[HSE06 on r²SCAN geometries] amorphous InGaZnO4, O atom (bonded to 2 In and 2 Zn; 2.70 Å from the defect) at an O vacancy (charge +2; the missing O was bonded to 2 In and 1 Zn; nearest metals Zn at 2.0 Å, In at 2.1 Å, In at 2.3 Å, Zn at 2.7 Å and Zn at 3.1 Å) (remark: such values missed their lab check; a learned potential made the glass): oxygen-17 quadrupolar coupling C_Q = -2.86 MHz